DFT results

According to OFR2, Ta2CaSrBa2O9 in No. 164 has a hole effective mass (harmonic mean over directions) of 1.423 m₀. According to r2SCAN, Zn2Mg5O7 in No. 139 has a hole effective mass (harmonic mean over directions) of 0.852 m₀.